formula & system & theory & remark & result \\
\hline
cubic HfO₂(111)/t-ZrO₂(101) & - & r2SCAN+rVV10 & - & work of interfacial separation 3.02 J m⁻²; closest atomic contact across the interface 2.07 Å; interface dipole potential 0.18 eV \\
I41md NbP(101) on I41/amd ZrSiO4(100) & - & r2SCAN+rVV10 & this method failed a lab check: work of separation & work of interfacial separation 1.49 J m⁻² \\
ZrRu₂/AlGaN₂(101̄0) metal-semiconductor junction & - & DFT-r2SCAN & - & areal energy density of the interface 1.13 J m⁻² \\
chalcopyrite CaGeN₂(101)/hexagonal BeO(101̄0) interface & - & r2SCAN+rVV10 with HSE06 band edges & - & band offset VBM(CaGeN₂) − VBM(BeO) 3.21 eV; band offset CBM(CaGeN₂) − CBM(BeO) -2.38 eV \\
MgAu/diamond(110) metal-semiconductor junction & - & DFT-r2SCAN & - & areal energy density of the interface 4.48 J m⁻² \\
WSi2N4 on SnSe & - & r2SCAN+rVV10 with HSE06 band edges & - & band offset CBM(WSi₂N₄) − CBM(SnSe) 0.139 eV \\
I41/amd BaCu2O2(100) on C2/c BiO2(100) & - & r2SCAN+rVV10 & - & work of interfacial separation 0.93 J m⁻²; closest atomic contact across the interface 1.88 Å; interface dipole potential -0.45 eV \\
orthorhombic Sr₃As₄(010)/monoclinic V₂O₅(001) & - & r2SCAN+rVV10 & - & work of interfacial separation 1.74 J m⁻²; closest atomic contact across the interface 1.85 Å; interface dipole potential -3.95 eV \\
cubic Ir(111)/hexagonal NbB₂(0001) & - & r2SCAN+rVV10 & - & work of interfacial separation 6.30 J m⁻²; closest atomic contact across the interface 2.52 Å; V_CPD 1.02 eV \\
substitutional S on the P site at the TiN(001)/InP(001) interface & 1.43 x 10^14 cm^-2 & DFT-HSE06 & the Fermi level reaches a band edge; a coarse k-mesh; an idealized interface; the same calculation in r2SCAN failed its lab check on Si and Ge & Schottky barrier height change for electrons relative to the clean interface 0.22 eV \\
largely disordered LaTi on top of a-Al₂O₃ & - & DFT-r2SCAN & a learned potential made the glass & separated-electrode WF 2.768 eV; unrelaxed work of adhesion 4.062 J m⁻² \\
InP/In0.5Ga0.5As0.25P0.75 on InP(001) & - & HSE06 with spin–orbit coupling & - & band offset CBM(In₀.₅Ga₀.₅As₀.₂₅P₀.₇₅) − CBM(InP) 0.083 eV; band offset VBM(InP) − VBM(In₀.₅Ga₀.₅As₀.₂₅P₀.₇₅) -0.261 eV; computed band gap Eg of InP 1.384 eV; computed band gap Eg of In₀.₅Ga₀.₅As₀.₂₅P₀.₇₅ 1.207 eV \\